Calculated properties

GW (G0W0@r²SCAN) run on La₂RbKO₄ [P-6m2] finished: calculated E_gap = 5.1 eV
WC run on LuScCu2O2Se2 [P4mm], at 10 GPa finished: calculated E_gap = 1.4 eV